First-principles data

Within r2SCAN+rVV10, the reaction B-C + H2O → B-OH + H-C of one molecule with one B-C bond in amorphous SiBCN containing 8 atomic percent hydrogen (modeled as Si28B24N54C8H10) (at one 1.42 Å bond picked for a low transition state, with the attacked B bonded to 1 N and 1 C, and the leaving C to 1 B and 2 Si at angles of 117° and 125° to the bond) (remark: this method missed its lab check on reaction energies; the glass is a bond-switching model; this glass's gap and easiest reactions may be those of defects; the molecule splits at another bond first; the attacked bond doesn't fully break) is found to have a reaction energy (from the free gas and the empty glass, negative if favourable) of -2.14 eV.

Within optB88-vdW//rev-vdW-DF2, the reaction C2* → 2 C* on Sc/Si-terminated ScSi(010) (axes c < a < b) (remark: not checked against measurements) is found to have a reaction energy (each species adsorbed separately) of 1.31 eV.

Within optB88-vdW//r2SCAN+rVV10, the reaction [C6H5S]* + MoCl5 → Cl* + [C6H5S]MoCl4 at a full inhibitor layer of benzenethiol (bound by PhSH + OH* → C6H5S* + H2O; 2.7 per nm²), less one molecule per cell, on a-Al2O3 with an OH site density of 7.2 sites/nm² (slab cell with a surface area of 1.11 nm²) (remark: not checked against measurements; one patch of a glass that a learned potential made; the slab has a lower form) is found to have a reaction energy (from the separated reactants to the adsorbed products) of -1.66 eV and a reaction energy (from the separated reactants to the separated products) of -0.59 eV.

the IrSi(011) surface step from IrCl2* + H* to IrCl* + HCl* (terminating layer Si, crystal axes b < a < c) was studied in RPBE//rev-vdW-DF2 (remark: this method puts whole depositions too far uphill), where its reaction energy (each species adsorbed separately) equals 0.68 eV.

the reaction BH2N(C(CH3)(NCH3))(CH3)* → BHN(C(CH3)(NCH3))(CH3)* + H* on Ru(0001) was studied in r2SCAN+rVV10//rev-vdW-DF2 (remark: not checked against measurements), where its reaction energy (each species adsorbed separately) equals -0.11 eV.

Within rev-vdW-DF2, SiClOH(a) → OH(a) + SiCl(a) at the Si-terminated Mo3Si(110) surface (remark: not checked against measurements) is found to have a reaction energy (each species adsorbed separately) of 0.21 eV.

Within rev-vdW-DF2//r2SCAN+rVV10, the reaction [C2F3O2]* + Mo(CO)6 → [C2F3O2]Mo(CO)5* + CO at a full inhibitor layer of CF3COOH (bound by CF3COOH + OH* → C2O2F3* + H2O; 3.4 per nm²), less one molecule per cell, on a-SiO2 with an OH site density of 4.1 sites/nm² (slab cell with a surface area of 1.45 nm²) (remark: not checked against measurements; one patch of a glass that a learned potential made; the separated products may be too high; the slab has a lower form) is found to have a reaction energy (from the separated reactants to the separated products) of 0.92 eV.

The reaction C6H4N3* + H* → benzotriazole at a full inhibitor layer of benzotriazole (bound by benzotriazole + NH2* → C6H4N3* + NH3; 3.4 per nm²) on amorphous Si3N4 surface with 4.3 NH2 nm⁻² and 4.3 NH nm⁻² (slab cell with a surface area of 1.16 nm²) was studied in r2SCAN+rVV10 (remark: this method missed its lab check on layers' densities and losses; its edge-sharing tetrahedra may be unusually reactive; one patch of a glass that a learned potential made; the slab has a lower form), where its reaction energy (to the adsorbed products) equals 3.26 eV, its reaction energy (to the separated products) equals 3.75 eV and its desorption energy of the gaseous product equals 0.49 eV.